Formula & Space group & Method & Mean on site force constant (V) [N/m] & Mean on site force constant (Ga) [N/m] & Mean on site force constant (C) [N/m] \\
\hline
vanadium gallium carbide (V$_{3}$GaC) & Cmcm & DFT (r2SCAN) & 219 & 181 & 296 \\